{"compound": "Ge₆SiC", "space_group": "R3m, No. 160", "system": "-1% uniaxial strain parallel to [0001]", "method": "MACE-MPA-0 (machine-learned potential)", "remark": "without LO-TO splitting", "top optical phonon [cm⁻¹]": 543}